Calculated properties

| Compound | Case | Theory | Remark | Binding energy Eb of the carbon 1s level with respect to the vacuum level of the surface without adsorbates (calibrated to one measured line) [eV] |
|---|---|---|---|---|
| clean (0001) surface of β-Si3N4 | C atom (bonded to 3 H and C; 2.3 Å above the adsorbate-free surface's top heavy atom) of intact adsorbed SiH2(NHtBu)2, adsorbate coverage of 0.67 per nm² | HSE06 ΔSCF on r2SCAN+rVV10 geometries | its lab check passed, but had no case like this; the surface is metastable, as it has a lower form; partly dissociated, with a bond stretched by over 18%; at best metastable, as a reacted form is lower | 289.65 |